Simulation summary

## Pd5Sn (Cmme)
PET-OMat-S (machine-learned potential) results
lowest ω_opt(Γ) (< 0 if imaginary): 36.09 cm^-1